{"formula": "zirconium titanium indium nitride (ZrTiInN)", "sg": "P-3m1, no. 164", "xc": "r²SCAN", "bulk modulus B0 [GPa]": 143}
{"formula": "titanium germanide (Ti2Ge)", "sg": "P-62m, no. 189", "xc": "r²SCAN, for the best-conducting or the mean polarisation", "remark": "above a zero of ε1 at 0.76 eV that is too damped to count", "energy of the first plasmon for the polarisation of highest conductivity or averaged over polarisations [eV]": 18.23}
{"formula": "defect chalcopyrite CdAl2Te4", "xc": "PBEsol, with HSE06's band energies", "electron weighted mobility μw (mobility × DOS mass^(3/2)) [cm²/(V s)]": 51, "mobility of electrons parallel to the crystallographic c axis [cm²/(V s)]": 290}
{"formula": "Ti4NbIn3", "sg": "I4/mmm", "xc": "r²SCAN", "formation energy per atom [eV/atom]": -0.23}
{"formula": "Ta5Mo4Fe", "sg": "P4/mmm", "xc": "r²SCAN", "hyperbolic bandwidth [eV]": 0.00, "CIELAB chroma C*ab": 3, "L* value": 78, "a*": 2, "b* (yellowness/blueness)": 1, "lowest of the three principal plasma energies [eV]": 3.76}
{"formula": "Y6C2N", "sg": "C2/m, no. 12", "xc": "r²SCAN", "net spin moment [μB per atom]": 0.11}
{"formula": "hafnium iridium boride (Hf2Ir6B)", "sg": "Fm-3m, no. 225", "xc": "r²SCAN", "computed band gap [eV]": 0.00}
{"formula": "LiInGe2O6", "sg": "Pbca", "case": "gap: G0W0", "xc": "G0W0@r²SCAN", "computed lowest direct QP bandgap (G0W0, before subtracting the exciton binding energy) [eV]": 5.46}
{"formula": "yttrium gallium oxide (Y3GaO)", "sg": "Cmcm, no. 63", "xc": "r²SCAN, with independent particles", "extinction coefficient k of the film at 248 nm": 1.46, "Re(ñ) of the film at 248 nm": 1.76}
{"formula": "ordered AgIn0.5Ga0.5TeSe", "sg": "C2, no. 5", "xc": "HSE06", "computed minimum direct energy gap [eV]": 1.11}
{"formula": "intermetallic La3Cu2", "sg": "R-3, no. 148", "xc": "r²SCAN", "remark": "the magnetic order is undecided", "largest atomic magnetic moment [μ_B]": 0.11, "magnetization [T]": 0.06, "absolute spin polarisation at the Fermi level [%]": 2}
{"formula": "intermetallic Y4Ni3Zn", "sg": "Pmm2, no. 25", "xc": "first-order quasi-harmonic phonons in HSE06 (with r²SCAN's k-mesh correction)", "HSE06 volume at 300 K including vibrational effects [Å³ per atom]": 21.18, "absolute ratio of negative- to positive-Grüneisen mode contributions to thermal expansion at 300 K (HSE06) [%]": 0.00}
{"formula": "BiClF2", "sg": "Cmcm", "xc": "r²SCAN+rVV10", "formation energy per atom [eV/atom]": -2.18}
{"formula": "intermetallic HfNiGa", "sg": "P-62m, no. 189", "xc": "r²SCAN", "formation energy per atom [eV/atom]": -0.68}
{"formula": "zirconium vanadium oxide (Zr15VO32)", "sg": "P1, no. 1", "xc": "r²SCAN+U, with HSE06's ε∞", "total (electronic + ionic) dielectric constant": 19.9}
{"formula": "spinel MnCr2O4", "xc": "r²SCAN", "formation energy per atom [eV/atom]": -2.35}